Calculated properties

rSCAN gives BN (Fmm2) (strained +6.75% in shear between [001] and [100]) a theoretical electronic band gap of 3.94 eV. Experimentally, unstrained BN (phase not stated) has a band gap of 6.4 eV (300 K, indirect).
HSE06 gives ordered Cd₀.₄Hg₀.₆Te (R3m) (biaxially strained by -2% in the (0001) plane) a theoretical electronic band gap of 0.42 eV.